DFT (r2SCAN) predicts that Co2PtNiAlSi [I2_12_12_1, #24] has a bulk modulus of 178 GPa. DFT (r2SCAN) gives Lu2PdAg [P4/mmm] an energy of formation of -0.64 eV/atom. DFT (r2SCAN) predicts that Cu3In [Pm-3m, #221] (with the lattice vectors of Cu3Al) has a phonon-limited resistivity at 300 K of 3.2 μΩ cm. rev-vdW-DF2 predicts that Ca2BiSb2 [Immm] (+2.4% biaxial strain in the (100) plane, other dimensions held) (remark: without LO-TO splitting) has a top optical phonon of 162 cm-1. GW (G0W0 from r2SCAN) predicts that MgZrN2 [R-3m, #166] ((0001) biaxial strain, ε = -2%) has a calculated band gap of 1.65 eV. hybrid DFT (HSE06) predicts that Al2Si2O7 [C2/m, #12] has an energy of formation of -2.94 eV/atom. Experiment gives Al2Si2O7 (phase not stated) a formation enthalpy of -767.5 kcal/mol, or -3.026 eV/atom (298 K). hybrid DFT (HSE06) predicts that Pd9InSb2 [P-3m1, #164] (applied [0001]–[1-100] shear of +2.25%) has a calculated band gap of 0.00 eV. DFT-LDA predicts that GaSeI [P2_1/m, #11] has a lowest optical phonon at the zone centre (negative if imaginary) of 37.23 cm⁻¹. DFT (r2SCAN) predicts that ordered ZnTe0.5Se0.5 [Cm, #8] ((001) biaxial strain, ε = +1.6%) has an energy relative to the unstrained cell of 1.450 meV/atom and a mean in-plane stress, positive in tension of 0.484 GPa. PET-OMat-S (machine-learned potential) predicts that RhIn2 [P4/mmm] (on the lattice of CoIn2) has a lowest optical phonon at the zone centre (negative if imaginary) of 96.85 cm⁻¹. DFT (PBEsol) gives B2 IrAl [Pm-3m] (-1.5% uniaxial strain along [001]) a lowest optical phonon at the zone centre (negative if imaginary) of 295.9 cm⁻¹. OFR2 predicts that LiPd2Au9 [P-3m1, #164] has an energy of formation of -0.17 eV/atom.